DFT results

compound & symmetry & system & theory & remark & result & experiment \\
\hline
Ta3VO10 & Amm2 & Mo substituting for Ta (site 3 of 3), 1 in 9 & HSE06 & doubtful & calculated largest E_g near the Fermi energy 2.507 eV & - \\
AlTaO₄ & C2/m & nitrogen dopant on an oxygen site (site 1 of 4), 1-in-24 replacement & LDA & - & net spin magnetization integrated over the cell 1 μ_B; max. atomic spin moment m_s 0.675 μ_B & - \\
GaAlPAs & P3m1 & - & HSE06@PBE & - & calculated largest E_g near the Fermi energy 1.847 eV; calculated ε(lowest unoccupied) − ε(highest occupied) 1.847 eV & - \\
AlP & I4̄m2 & neutral hydrogen interstitial, biaxial ε_∥ = -2% on (001), 32 atoms/cell & PBEsol & - & calculated largest E_g near the Fermi energy 0.827 eV; calculated ε(lowest unoccupied) − ε(highest occupied) 0.000 eV & undoped AlP (zincblende, F-43m): band gap = 2.52 eV (300 K, indirect) \\
Zn3O2S & Imm2 & (100) surface, 5.2 Å film & PBE & - & electron affinity 4.13 eV & - \\
ScAgS2 & R3m & (11-20) surface, 5.5 Å film & PBE & - & IP 5.57 eV & - \\
AlBiO3 & R-3 & (11-20) surface, 7.6 Å film & HSE03 & - & IP 6.70 eV & - \\
TiMoAlC & P3̄m1 & - & PET-MAD-S 1.6 (machine-learned potential) & - & VRH shear modulus G 110.2 GPa; Young's modulus (Voigt–Reuss–Hill average) 264.9 GPa; C11 280.5 GPa; C12 69.41 GPa; C13 90.76 GPa; C33 269.8 GPa & - \\